First-principles data

r²SCAN predicts that HfTi₂Pt₄Sb₄ (Ama2) has a mean atomic volume of 21.8 A^3/atom.
PET-OMAD-S (machine-learned potential) predicts that Ag₄SO₅ (I4/m) has a mean atomic volume of 11.6 A^3/atom.
optPBE-vdW predicts that Ti₄C₃O (Cmmm) has an electronic density of states near the Fermi level (within about 0.2 eV) of 0.335 states/eV per atom.
r²SCAN predicts that SrSn₃Ti₄O₁₂ (Amm2) (pressure: 8 GPa) has a distance from Sn to its farthest first-shell neighbor of 2.405 Å and a ΔV/V_0 of -10.86 %.
r2SCAN+rVV10 gives V2MoS6 (P-1) a mean atomic volume of 18.2 A^3/atom.
LDA predicts that Zr₃PbC (Cmcm) has an electronic density of states near the Fermi level (within about 0.2 eV) of 0.505 states/eV per atom.
WC gives CsTiSe₂ (C2/c) (-2% (100) biaxial strain) a maximum local spin moment of 1.036 μ_B.
B1WC gives Na2MnSnSe4 (I-4) a net magnetic moment μ of 0.00 μ_B/atom.